crystal  case  theory  remark  result
non-crystalline SiC hydrogenated to 42 at.% H (cell formula Si40C44H60)  reaction Si-Si + CH3OH → Si-OCH3 + H-Si of one molecule with one Si-Si bond, after reaction, typical Si–Si bond of 2.38 Å (attacked Si: 3 C, 1 Si, leaving Si: 3 C, 1 Si at 97°, 109°, 115° to the bond)  r2SCAN+rVV10  the glass is a bond-switching model; other bonds change too  distance of the leaving Si from the Si under attack 3.09 Å; d(Si–O) between the attacked atom and the O from the molecule 1.72 Å; O(molecule)–H(transferred) distance 2.70 Å; distance of the transferred hydrogen atom from the leaving silicon atom 1.54 Å
a-Si:H with 10 at.% H (H12Si108 model)  reaction Si-Si + H2S → Si-SH + H-Si of one molecule with one Si-Si bond, at one 2.39 Å bond picked for a low transition state, with the attacked Si bonded to 4 Si, and the leaving Si to 4 Si at angles of 94°, 120° and 124° to the bond, with the molecule beside it, before it reacts  r2SCAN+rVV10  a learned potential made the glass  distance of the leaving Si from the Si under attack 2.38 Å; d(Si–S) between the attacked atom and the S from the molecule 2.89 Å; S(molecule)–H(transferred) distance 1.36 Å; distance of the transferred hydrogen atom from the leaving silicon atom 3.06 Å